Calculated properties

1. zinc-blende ZnS (F-43m), Co on Zn's site, in its lowest form at each charge: r2SCAN (remark: not checked against measurements) diagonal component of the isotropic elastic dipole tensor, P11 = P22 = P33 (charge state 0, positive for lattice expansion) -1.0 eV
2. zinc-blende ZnSe (F-43m), Al on Zn's site, in its lowest form at each charge: HSE06 (remark: not checked against measurements) principal value of the isotropic elastic dipole tensor, P, for q = +1 and EF = E_VBM (positive = expansive) 1.2 eV
3. Nb, substitutional Ta: r2SCAN (remark: the same calculation in PBEsol missed its lab check) isotropic elastic dipole (positive for lattice expansion) 0.0 eV
4. cubic BAs, Al interstitial, at the global minimum of its migration energy profile: HSE06 (remark: not checked against measurements) principal value of the isotropic elastic dipole tensor, P, for q = +3 and EF = E_VBM (positive = expansive) 15.0 eV